DFT results

When the point defect Pb(Zn) in ordered Mg0.125Zn0.875Se (space group F-43m, cubic) (an ordered alloy, on the 4b site with 4 Se neighbours at a mean 2.47 Å) is calculated with DFT-HSE06, the nearest-neighbour Pb–Se distance, charge state +2 is 2.65 angstrom, the Δr(Pb) from the lattice site, q = +2 is 0.04 angstrom, the nearest-neighbour Pb–Se distance, charge state +1 is 2.76 angstrom, the Δr(Pb) from the lattice site, q = +1 is 0.02 angstrom, the nearest-neighbour Pb–Se distance, charge state 0 is 2.82 angstrom and the Δr(Pb) from the lattice site, q = 0 is 0.13 angstrom.